DFT results

PET-OMAD-S (machine-learned potential) gives Al₂NP (#156) a shear modulus (Hill average) of 50.94 GPa, a Young's modulus (Hill average) of 133.3 GPa, an elastic constant C11 of 169.0 GPa, an elastic constant C12 of 81.92 GPa, an elastic constant C13 of 80.17 GPa and an elastic constant C33 of 229.9 GPa. DFT-PBEsol gives CaRh₃SiGe (#187) a shear modulus (Hill average) of 85.36 GPa, a Young's modulus (Hill average) of 217.7 GPa, an elastic constant C11 of 249.4 GPa, an elastic constant C12 of 76.22 GPa, an elastic constant C13 of 128.8 GPa and an elastic constant C33 of 318.3 GPa. SevenNet-l3i5 (machine-learned potential) gives Gd2ScInO (P4/mmm) (remark: not the ground state) a shear modulus (Hill average) of 34.51 GPa, a Young's modulus (Hill average) of 91.10 GPa, an elastic constant C11 of 119.9 GPa, an elastic constant C12 of 44.75 GPa, an elastic constant C13 of 73.42 GPa and an elastic constant C33 of 162.0 GPa. PET-OMat-S (machine-learned potential) gives ordered Si₀.₅Ge₀.₅N (#31) a shear modulus (Hill average) of 69.60 GPa, a Young's modulus (Hill average) of 171.4 GPa, a highest zone-centre vibration of the computed cell of 934.0 cm⁻¹, an energy of mixing from SiN and GeN in the Pnnm structure of -11.13 meV/atom, a Poisson's ratio (Hill average) of 0.232 and a longitudinal speed of sound in a polycrystal of 7.197 km/s. DFT-PBEsol predicts that ordered Ga₀.₅Al₀.₅As₀.₇₅Sb₀.₂₅ (#38) has a shear modulus (Hill average) of 36.40 GPa, a Young's modulus (Hill average) of 91.84 GPa, a Poisson's ratio (Hill average) of 0.262, a Vickers hardness (empirical estimate) of 5.496 GPa, a longitudinal speed of sound in a polycrystal of 4.938 km/s and a transverse speed of sound in a polycrystal of 2.806 km/s. PET-OMAD-S (machine-learned potential) predicts that Cd₄Hg₂STe₅ (#156) has a shear modulus (Hill average) of 12.73 GPa, a Young's modulus (Hill average) of 34.61 GPa, an elastic constant C11 of 61.90 GPa, an elastic constant C12 of 31.28 GPa, an elastic constant C13 of 29.17 GPa and an elastic constant C33 of 67.62 GPa. PET-OMat-S (machine-learned potential) gives ordered Zr₁.₅Ti₀.₅AgCu (#107) a shear modulus (Hill average) of 43.33 GPa, a Young's modulus (Hill average) of 114.3 GPa, a highest zone-centre vibration of the computed cell of 236.8 cm⁻¹, an energy of mixing from Ti2AgCu and Zr2AgCu in the P4mm structure of 18.95 meV/atom, a Poisson's ratio (Hill average) of 0.320 and a longitudinal speed of sound in a polycrystal of 4.638 km/s. SevenNet-0 (machine-learned potential) predicts that ordered Hf₀.₅Zr₁.₅NiGa₃ (#160) has a shear modulus (Hill average) of 48.46 GPa, a Young's modulus (Hill average) of 130.1 GPa, a highest zone-centre vibration of the computed cell of 282.1 cm⁻¹, an energy of mixing from Hf2NiGa3 and Zr2NiGa3 in the R-3m structure of 0.585 meV/atom, a Poisson's ratio (Hill average) of 0.343 and a longitudinal speed of sound in a polycrystal of 4.904 km/s. PET-OMAD-S (machine-learned potential) gives HfS₂ (#227) a shear modulus (Hill average) of 29.35 GPa, a Young's modulus (Hill average) of 72.21 GPa, an elastic constant C11 of 73.02 GPa, an elastic constant C12 of 30.40 GPa, an elastic constant C44 of 36.36 GPa and a highest zone-centre vibration of the computed cell of 326.5 cm⁻¹. EAM (force field) predicts that WMo2Pt (Ama2) has a shear modulus (Hill average) of 114.0 GPa, a Young's modulus (Hill average) of 302.3 GPa, a Poisson's ratio (Hill average) of 0.326, a longitudinal speed of sound in a polycrystal of 5.505 km/s, a transverse speed of sound in a polycrystal of 2.795 km/s and an elastic Debye temperature of 368.3 K. SevenNet-l3i5 (machine-learned potential) gives LiAg2Ga3O6 (C2/m) a shear modulus (Hill average) of 37.94 GPa, a Young's modulus (Hill average) of 103.5 GPa, a highest zone-centre vibration of the computed cell of 639.8 cm⁻¹, a Poisson's ratio (Hill average) of 0.364, a longitudinal speed of sound in a polycrystal of 5.433 km/s and a transverse speed of sound in a polycrystal of 2.515 km/s. MACE-MPA-0+D3(BJ) (machine-learned potential) predicts that Hg₂GeTe₄ (#82) has a shear modulus (Hill average) of 13.04 GPa, a Young's modulus (Hill average) of 33.87 GPa, an elastic constant C11 of 39.79 GPa, an elastic constant C12 of 26.25 GPa, an elastic constant C13 of 22.21 GPa and an elastic constant C33 of 34.07 GPa.